Task: estimate the rev-vdW-DF2 result for Al(C2H5)3 adsorbed on Al-terminated RuAl(100) precovered with 1.9 dmbd per nm² (1.61 nm² cell, dmbd: 2,3-dimethylbutadiene) (remark: this method missed its lab check on clean surfaces; the clean surface's cell may differ in width).
Answer: change in adsorption energy from the clean surface (positive if weaker) 0.73 eV